crystal & symmetry & case & method & remark & result \\
\hline
gas-phase dissociative electron attachment e⁻ + ZnEt(NEtMe) → Zn(NEtMe) + C2H5⁻ & - & - & r2SCAN-D4//ωB97X-D3(BJ) & not checked against measurements & reaction threshold energy from thermochemistry at 0 K 3.20 eV \\
Si(111):H with one H per top Si & - & etch step (*Si)3SiF + H2O2(g) → (*Si)2SiF(OH) + *Si(OH) (H2O2 breaking the Si-Si back bond), 1.15 nm² cell & r2SCAN+rVV10 & not checked against measurements & energy of reaction, separated reactants to product -3.77 eV \\
Ti in place of one Rh atom 3.7 Å below the Rh(100) surface & - & - & r2SCAN+rVV10 on rescaled rev-vdW-DF2 geometries & the same calculation in rev-vdW-DF2 missed its lab check on pure metals & Ti_Rh defect formation energy with chemical potentials from solid Ti and solid Rh -2.34 eV \\
the reaction RuOF* → RuO* + F* on Ru(0001) & - & - & optB88-vdW//rev-vdW-DF2 & this method puts whole depositions too far uphill & ΔE$_{rxn}$ (species adsorbed separately) 0.41 eV \\
an O vacancy holding two H in amorphous In-Zn oxide (In:Zn = 2:1) & - & - & r2SCAN & a learned potential made the glass; not checked against measurements & standard deviation over sites of the reaction energy per H for filling the vacancy from H$_2$ gas, charge state 0 empty and 0 filled, Fermi level at the CBM 0.14 eV; standard deviation over sites of the reaction energy per H for filling the vacancy from H$_2$ gas, charge state +2 empty and 0 filled, Fermi level at the CBM 0.54 eV \\
α-quartz SiO2 & P3221 & Mg on Si's site next to interstitial H, charge -1, C1 symmetry & HSE06 at r2SCAN's lattice & - & H–O bond length at the defect (72-site supercell, single k-point) 0.970 Å; H···O distance from the defect's H to the nearest acceptor it faces (72-site supercell, single k-point) 2.309 Å \\
monoclinic HfO$_2$ & - & O-site Se ($\mathrm{Se_{O}}$), on the O site with 3 Hf neighbours at a mean 2.08 Å, net spin 1 μB at charge +1 and 0 μB at charge 0 & HSE06 + one-dimensional multiphonon theory & it has rearranged away from the named sites; one charge is never the lowest (negative U); the host also self-traps holes; from an extrapolated curve; such values missed their lab check badly, and real capture can be far faster & direct non-radiative multiphonon capture cross-section for holes at 300 K, defect initially in charge state 0 2e-19 cm²; direct non-radiative multiphonon capture cross-section for holes at 150 K, defect initially in charge state 0 9.3e-20 cm²; direct non-radiative multiphonon capture cross-section for holes at 450 K, defect initially in charge state 0 5.1e-19 cm²; hole trapping coefficient at 300 K via direct multiphonon emission, trap charge state 0 prior to capture 1.3e-12 cm³/s; E$_a$ of the hole-capture cross-section σ$_p$(T) around 300 K (initial charge state q = 0) 0.05 eV \\
low-density a-InGaZnO$_4$ (ρ = 5.24 g/cm³) & - & Zn atom (neighbours O at 1.89, 1.92, 2.00 and 2.01 Å; nearest metal Ga at 2.73 Å; 2.33 Å from the defect) at interstitial H (charge 0; as H on metal; nearest metals Zn at 1.7 Å, Zn at 2.3 Å, Zn at 2.9 Å, Ga at 3.1 Å and In at 3.4 Å) & HSE06 on r2SCAN geometries & a learned potential made the glass; this form is never the stable one in HSE06 & site-projected s spin magnetisation (PAW sphere) -0.003 electrons; atomic p spin population (PAW sphere) -0.003 electrons; d component of the site-projected spin magnetisation (PAW sphere) 0.005 electrons \\
reaction Ti(N(CH3)2)2(NH)Cl* → Ti(N(CH3)2)2(HCl)N* on N/Ti-terminated TiN(100) & - & - & rev-vdW-DF2 & this method missed its lab check; probably too high; no saddle, and the path may rise further; the top lies below the separated reactants or products & E$_a$ along the proposed path (from the adsorbed reactant) 2.51 eV \\
gas-phase dissociation Rh(Me-amd)(CO)2⁻ → Rh(CO)2 + Me-amd⁻ & - & Me-amd: N,N'-dimethylacetamidinato & ωB97M-V//ωB97X-D3(BJ) & not checked against measurements & energy change on dissociation at 0 K 2.37 eV \\
isolated S⁰–Ar⁰ atom pair & - & lowest electronic state found & scalar-relativistic r2SCAN & - & energy of the second-lowest electron configuration found relative to the lowest at r = 0.15 Å 0.26 eV; energy of the second-lowest electron configuration found relative to the lowest at r = 0.2 Å 0.21 eV; energy of the second-lowest electron configuration found relative to the lowest at r = 0.25 Å 0.26 eV; energy of the second-lowest electron configuration found relative to the lowest at r = 0.3 Å 0.56 eV; energy of the second-lowest electron configuration found relative to the lowest at r = 0.7 Å 0.43 eV; energy of the second-lowest electron configuration found relative to the lowest at r = 2.2 Å 0.05 eV \\
S-doped GaN (P63mc, 1.39% of N sites substituted, 6.1×10²⁰ cm⁻³) & - & periodic array of neutral dopants, at the undoped r2SCAN lattice, no spin-orbit coupling & LAK on r2SCAN geometries & the same calculation in HSE06 missed its lab check & computed ΔE$_g$ (undoped host, same electron density, jellium background) -0.010 eV; optical band gap widening (undoped host, same electron concentration, jellium background) 1.041 eV; conductivity effective mass of the undoped host with an equal electron concentration in jellium 0.373 m_0; bare plasma energy of the jellium-doped host at the same electron density 1.50 eV \\